DFT results

Formula & Space group & System & Functional & Remark & Result \\
\hline
monoclinic ScSeF & C2/m, monoclinic & +2.25% isotropic strain within the (001) plane & rVV10 & - & E$_{strain}$ 6.494 meV atom⁻¹; mean in-plane stress σ$_{∥}$ (positive = tensile) 2.510 GPa \\
orthorhombic perovskite lanthanum yttrium oxide & - & +2.4% isotropic strain within the (001) plane & PET-OMAD-S (machine-learned potential) & - & E$_{strain}$ 10.59 meV atom⁻¹; mean in-plane stress σ$_{∥}$ (positive = tensile) 4.580 GPa \\
monoclinic HfSnO$_{4}$ & C2/c, monoclinic & biaxially strained by +1.5% in the (100) plane, cell otherwise fixed & r2SCAN+SOC & - & E$_{strain}$ 7.471 meV atom⁻¹; mean in-plane stress σ$_{∥}$ (positive = tensile) 6.767 GPa \\
orthorhombic dipotassium ditelluride & Pbam, orthorhombic & -2.4% isotropic strain within the (001) plane & LDA & - & E$_{strain}$ 5.048 meV atom⁻¹; mean in-plane stress σ$_{∥}$ (positive = tensile) -1.092 GPa \\
SrLu2S2H4 & I4/mmm & +0.5% uniaxial strain along [100] & LDA & - & E$_{strain}$ 0.144 meV atom⁻¹; applied uniaxial stress (σ > 0 for tension) 0.780 GPa \\
SrZnC2O6 & R-3 & +1.5% biaxial strain in the (10-10) plane & WC & - & E$_{strain}$ 1.844 meV atom⁻¹; mean in-plane stress σ$_{∥}$ (positive = tensile) 1.788 GPa \\
Tl2ZrCl4IBr & Cm & +4.5% biaxial strain in the (001) plane, other dimensions held & PBEsol & - & E$_{strain}$ 10.33 meV atom⁻¹; mean in-plane stress σ$_{∥}$ (positive = tensile) 0.995 GPa \\
monoclinic ordered Cd$_{0.5}$Hg$_{0.5}$Se$_{0.5}$Te$_{0.5}$ & Pm, monoclinic & under uniaxial strain of +1.6% in the [001] direction, other dimensions fixed & r²SCAN & - & E$_{strain}$ 1.713 meV atom⁻¹; applied uniaxial stress (σ > 0 for tension) 1.053 GPa \\
monoclinic gallium niobate & C2/m, monoclinic & biaxially strained by +4.5% in the (010) plane, cell otherwise fixed & PBEsol & - & E$_{strain}$ 54.65 meV atom⁻¹; mean in-plane stress σ$_{∥}$ (positive = tensile) 13.53 GPa \\
orthorhombic CsH$_{2}$I & Pmmn, orthorhombic & +1.6% isotropic strain within the (001) plane & WC & - & E$_{strain}$ 0.699 meV atom⁻¹; mean in-plane stress σ$_{∥}$ (positive = tensile) 0.233 GPa \\
ZnGa2SiAs4 & I-42m & -2% biaxial strain in the (100) plane & PBEsol & - & E$_{strain}$ 6.737 meV atom⁻¹; mean in-plane stress σ$_{∥}$ (positive = tensile) -2.518 GPa \\
rhombohedral KTlI$_{2}$ & R3m, rhombohedral & under uniaxial strain of +4.5% in the [11$\bar{2}$0] direction, other dimensions fixed & r2SCAN+SOC & - & E$_{strain}$ 4.785 meV atom⁻¹; applied uniaxial stress (σ > 0 for tension) 0.744 GPa \\
rhombohedral InGa$_{5}$BAs$_{7}$ & R3m, rhombohedral & +3% strain applied along the [0001] axis & r²SCAN & - & E$_{strain}$ 9.085 meV atom⁻¹; applied uniaxial stress (σ > 0 for tension) 4.330 GPa \\
cubic silicon & Ia$\bar{3}$, cubic & +1.2% strain applied along the [111] axis & LDA & - & E$_{strain}$ 1.235 meV atom⁻¹; applied uniaxial stress (σ > 0 for tension) 1.861 GPa \\
cubic Ir$_{2}$SnPb$_{3}$ & Pn$\bar{3}$m, cubic & under +1.5% shear between [001] and [110] & optB88-vdW & - & E$_{strain}$ 0.186 meV atom⁻¹; shearing stress (τ) 0.247 GPa \\
monoclinic LaLuY$_{2}$O$_{6}$ & Pm, monoclinic & under uniaxial strain of +1% in the [100] direction, other dimensions fixed & PET-OMAD-S (machine-learned potential) & doubtful: it relaxed to a cell whose proportions differ from the given one's by over 8% & E$_{strain}$ 0.641 meV atom⁻¹; applied uniaxial stress (σ > 0 for tension) 1.491 GPa \\
Cu2CdSiS4 & Pmn21 & +1.5% uniaxial strain along [010], other dimensions held & SevenNet-0 (machine-learned potential) & - & E$_{strain}$ 1.315 meV atom⁻¹; applied uniaxial stress (σ > 0 for tension) 1.421 GPa \\
tetragonal MgFePt$_{2}$ & P4/mmm, tetragonal & +1% isotropic strain within the (001) plane & SevenNet-l3i5 (machine-learned potential) & doubtful: it relaxed to a cell whose proportions differ from the given one's by over 8% & E$_{strain}$ 2.151 meV atom⁻¹; mean in-plane stress σ$_{∥}$ (positive = tensile) 2.255 GPa \\
tetragonal sodium hydrogen sulfide & I4/m, tetragonal & -2.4% isotropic strain within the (001) plane & PBEsol+D3 & - & E$_{strain}$ 4.532 meV atom⁻¹; mean in-plane stress σ$_{∥}$ (positive = tensile) -1.745 GPa \\
monoclinic ordered Ba$_{0.5}$Sr$_{0.25}$Ca$_{0.25}$S & P2/m, monoclinic & under uniaxial strain of +2.25% in the [100] direction, other dimensions fixed & r²SCAN & - & E$_{strain}$ 3.791 meV atom⁻¹; applied uniaxial stress (σ > 0 for tension) 1.818 GPa \\
orthorhombic Sc$_{3}$Hf$_{2}$AlRh$_{6}$ & Immm, orthorhombic & -3.6% isotropic strain within the (010) plane & MACE-MPA-0 (machine-learned potential) & - & E$_{strain}$ 21.24 meV atom⁻¹; mean in-plane stress σ$_{∥}$ (positive = tensile) -5.706 GPa \\
monoclinic BaSrBi$_{2}$S$_{5}$ & Cm, monoclinic & under +1.2% shear between [100] and [010] & PBEsol & - & E$_{strain}$ 0.305 meV atom⁻¹; shearing stress (τ) 0.285 GPa \\
InGa3AsSb3 & R3m & -4.5% biaxial strain in the (0001) plane & PET-OMat-S (machine-learned potential) & - & E$_{strain}$ 37.31 meV atom⁻¹; mean in-plane stress σ$_{∥}$ (positive = tensile) -4.603 GPa \\
rocksalt cadmium sulphide & - & -0.5% strain applied along the [110] axis & PET-MAD-S 1.6+D3(BJ) (machine-learned potential) & - & E$_{strain}$ 0.169 meV atom⁻¹; applied uniaxial stress (σ > 0 for tension) -0.530 GPa \\